DFT results

* Cs2Ni3P2I2 (Fmm2, no. 42), substitutional copper on the nickel site (Cu_{Ni}) (site 2 of 2), x_Cu = 8.33%: PBEsol a-axis length 6.303 Å, b 14.92 Å, cell parameter along the c axis 10.97 Å, mean distance between the dopant and its 2 nearest neighbours 2.276 Å, volumetric strain based on volume per atom 0.652 %
* NbMoSe4 (Cm), sheet, 1 layer: PBE+D3(BJ) average distance from each atom to its closest neighbor 2.554 Å, distance between the outermost atomic planes 3.384 Å, a-axis length 3.364 Å, b 5.830 Å